Simulation summary

compound & space group & theory & remark & result \\
\hline
UCo2GeSi & I4mm, No. 107 & r2SCAN & - & volume 15.4 Å3/atom \\
strontium zinc oxide & Pnma & r2SCAN+rVV10 & - & total magnetic moment per atom 0.00 μB per atom \\
HMg$_4$Pr$_4$ & P4/mmm & r2SCAN & - & formation energy per atom -0.19 eV per atom \\
GaNiY$_3$ & C2/m & r2SCAN & - & largest site-resolved magnetic moment 0.16 μB; saturation magnetization 0.09 T; unsigned degree of spin polarisation at E$_F$ 24 %; magnetic energy difference ΔE = E$_{other}$ − E$_{FM}$ (lowest-energy other order) 28 meV per magnetic atom \\
Si: the Si(001) surface with 1 Br, 1 P and 1 Si added, structure 819220 & - & r2SCAN & - & total energy change from the initial state -0.40 eV \\
La3Mg & Pm-3m & PBE & - & total magnetic moment per atom 0.00 μB per atom \\
NbMnSb & F-43m & r2SCAN & - & formation energy per atom -0.15 eV per atom \\
Zn2ScO2N & Cmcm & HSE06+D3 & - & formation energy per atom -1.74 eV per atom \\
GaAs grown in a hydrogen ambient (10^−1 bar, 720 °C, anion share 0.75) with Be at a doping level of 10^18.3 cm⁻³ and given a post-growth anneal at 550 °C & - & VASP (PBEsol) & - & log₁₀ of the free-hole density n$_h$ in cm⁻³ 18.30; log₁₀ of the charge carried by compensating defects in e per cm³ 14.55; log₁₀ solid solubility (cm⁻³) 20.71; dopant supersaturation -0.981 eV \\
MoS2: monolayer MoS2 with 1 Mo and 3 Si added, structure 7820da & - & our DFT code (PBEsol) & - & total energy change from the initial state 6.10 eV \\
Se$_4$TaTi & Cm & r2SCAN+rVV10 & the magnetic order is undecided & total magnetic moment per atom 0.17 μB per atom \\
PrCoSi & P4/nmm & r2SCAN & - & formation energy per atom -0.63 eV per atom \\
BiCuOSe & P4/nmm & a learned potential, on slabs that it relaxed and DFT didn't & - & average surface energy of the equilibrium crystal shape from slabs relaxed with a machine-learned potential rather than DFT 0.70 J m⁻²; surface area share of the dominant form in the equilibrium morphology (slabs relaxed by ML potential, not DFT) 51 %; flatness of the Wulff polyhedron based on surface slabs relaxed only with a machine-learned force field 1; Wulff shape elongation (MLIP-relaxed slabs, no DFT relaxation) 1.01; Wulff shape sphericity (MLIP-relaxed slabs, no DFT relaxation) 0.94 \\
Br$_5$ClSr$_3$ & P4/nmm & r2SCAN+rVV10 & - & volume 32.2 Å3/atom \\
HfO2: polar orthorhombic HfO2 with 2 H added, in charge state +2, structure 1676e0 & - & our DFT code (PBEsol) & - & total energy change from the initial state -0.39 eV \\
4H-SiC crystal grown in hydrogen (10^−1 bar, 2200 °C, anion share 0.9) with Al incorporated at 10^19.4 cm⁻³ & - & HSE06 defect energies in mass action & hydrogen from H2 or its compound with the anion, whichever gives it the lower chemical potential; in holes, at the solubility limit & log10 doping limit (cm⁻³) 19.35 \\